First-principles data

## non-crystalline Al20.2Si13.6Ti2.9O63.3
r2SCAN results
remark: a learned potential made the glass
total dielectric constant (electronic + ionic): 7.180

## non-crystalline SiN:H (42 at.% Si, 31 at.% N and 27 at.% H, 2.262 g/cc)
r2SCAN results
remark: a learned potential made the glass
total dielectric constant (electronic + ionic): 7.984

## non-crystalline Hf19.5Nb7.6Al6O66.9
r2SCAN results
remark: a learned potential made the glass
total dielectric constant (electronic + ionic): 19.235

## non-crystalline Sn15.8Si10.4Zn5.4In4.3O64.2
r2SCAN results
remark: a learned potential made the glass
total dielectric constant (electronic + ionic): 12.141

## amorphous Ge22Sb22Te56
r2SCAN results
remark: a learned potential made the glass
total dielectric constant (electronic + ionic): 41.949

## a-Al0.37Si0.37Hf0.26Ox
r2SCAN results
remark: a learned potential made the glass
total dielectric constant (electronic + ionic): 8.631

## non-crystalline Ta19.6Al8.3Ba5.3O66.8
r2SCAN results
remark: a learned potential made the glass
total dielectric constant (electronic + ionic): 13.943

## non-crystalline Si–Ba–Al–O–N (28.5 at.% Si, 11.4 at.% Ba, 3.9 at.% Al, 19.6 at.% O and 36.5 at.% N)
r2SCAN results
remark: a learned potential made the glass
total dielectric constant (electronic + ionic): 10.044

## non-crystalline In23.7Zn11.9Al6.8O57.6
r2SCAN results
remark: a learned potential made the glass
total dielectric constant (electronic + ionic): 16.657

## non-crystalline Si13.8Al9.3B8.9Li8.5O59.3
r2SCAN results
remark: a learned potential made the glass
total dielectric constant (electronic + ionic): 5.852

## non-crystalline Si–B–Al–O–N (14.4 at.% Si, 13.9 at.% B, 12.7 at.% Al, 39.5 at.% O and 19.5 at.% N)
r2SCAN results
remark: a learned potential made the glass
total dielectric constant (electronic + ionic): 6.397

## non-crystalline Al–B–O–N (24.8 at.% Al, 18 at.% B, 43.5 at.% O and 13.7 at.% N)
r2SCAN results
remark: a learned potential made the glass
total dielectric constant (electronic + ionic): 7.409